- Ba2Zn7Al (space group P-4m2): DFT-r2SCAN bulk modulus 45 GPa
- Rb6BaBr8 (space group Fm-3m): DFT-HSE06 calculated band gap 5.66 eV
- Zr(O2)(SO4) (space group Pnma): DFT-r2SCAN r2SCAN gap without the coupling 2.84 eV
- YNbB3 (space group P2_1/m): DFT-r2SCAN energy of formation -0.74 eV/atom
- PuOF2 (space group C2/c): DFT-r2SCAN electron density of states mass 5.1 m_e, effective density of conduction states at 300 K 2.9e+20 per cm³, distance to the next conduction band of its spin 0.16 eV, distance to the conduction bottom of the other spin 1.05 eV, hole mass 3.1 m_e, hole density of states mass 2.5 m_e
- C17H16ClN2O2P (space group P-1): r²SCAN+rVV10 electron mass (at 2° from b) 2.5 m_e, electron mass (at 8° from the normal to the bc plane) 22 m_e
- PtAuF6 (space group P-1): DFT-r2SCAN site moments (Pt) 0.05 μB
- Rb2TlInF6 (space group R-3): DFT-r2SCAN calculated least direct gap with spin-orbit coupling 4.97 eV
- AgNiInF6 (space group P-31c): r²SCAN+U volume 14.5 Å³/atom
- Mg2Pt5Sb (space group Pbam), 121Sb nuclear gamma resonance (NGR) spectrum: DFT-r2SCAN isomer shift against InSb (Sb) 2.55 mm/s, quadrupole coupling (Sb) -3.09 mm/s, field gradient Vzz (Sb) 7.06 ×10²¹ V/m², field gradient's asymmetry (Sb) 0.14
- CaInSn2 (space group P4/mmm): DFT-r2SCAN interband ε2 (3 eV) 7.3, interband ε2 (5 eV) 5.0
- Rh2NiGa (space group P4/mmm): DFT-r2SCAN states at the Fermi level 0.49 per eV per atom
- NH4PO2N2H4 (space group P2_1/c): r²SCAN+rVV10 shifted to the HSE06 gap refractive index at 589 nm (at 6° from c) 1.55, refractive index at 589 nm (along b) 1.56, refractive index at 589 nm (nearly perpendicular to the bc plane) 1.58
- ScMgCu4In2 (space group P4/mmm): DFT-r2SCAN resistivity times mean free path along worst axis 19.8 ×10⁻¹⁶ Ω m²
- NbAsO4 (space group P-1): r²SCAN+rVV10 hole mass (at 27° from [1−1−1]) 1.3 m_e, hole mass (at 5° from [11−1]) 4.5 m_e, hole mass (at 24° from [101]) 5.2 m_e
- Rb3YF6 (space group I4/mmm): DFT-r2SCAN energy of formation -3.46 eV/atom
- AlTaO4 (space group Pnc2): DFT-r2SCAN electrons per atom (filled shells, Al 3p) 0.6, band centre from the valence band top (filled shells, Al 3p) -4.14 eV, electrons per atom (filled shells, Ta 5d) 2.3, band centre from the valence band top (filled shells, Ta 5d) -4.30 eV, electrons per atom (filled shells, O 2p) 5.0, band centre from the valence band top (filled shells, O 2p) -2.91 eV
- Tl2NpTa3O12 (space group R-3m): DFT-r2SCAN electrons per atom (filled shells, Tl 6s) 1.9, band centre from the valence band top (filled shells, Tl 6s) -3.27 eV, electrons per atom (filled shells, Tl 6p) 0.4, band centre from the valence band top (filled shells, Tl 6p) -2.72 eV, electrons per atom (filled shells, Np 6d) 1.7, band centre from the valence band top (filled shells, Np 6d) -3.83 eV
- SrCa3S4 (space group Cmmm): DFT-r2SCAN energy above hull 15 meV/atom, cohesive energy 4.93 eV/atom, density 2.88 g/cm³
- C9H12N4O (space group P-1): r²SCAN+SOC valence spin splitting 0.00 meV, valence spin splitting coefficient α 0.00 eV Å, conduction spin splitting 0.00 meV, conduction spin splitting coefficient α 0.00 eV Å
- K2NiO2 (space group I4/mmm): r²SCAN+U elastic constant (C11) 47.0 GPa, elastic constant (C12) 22.7 GPa, elastic constant (C13) 22.2 GPa, elastic constant (C33) 90.0 GPa, elastic constant (C44) 11.9 GPa, elastic constant (C66) 25.0 GPa
- SrCaSiO4 (space group P21/m): r²SCAN shifted to the HSE06 gap refractive index at 589 nm (along b) 1.69, refractive index at 589 nm (at 39° from a) 1.71, refractive index at 589 nm (at 21° from c) 1.73
- Ti2CoPdCu2Al2 (space group P-4m2): DFT-r2SCAN volume 13.6 Å³/atom
- Sc4Co2NiIr (space group R-3m): DFT-r2SCAN states at the Fermi level 0.35 per eV per atom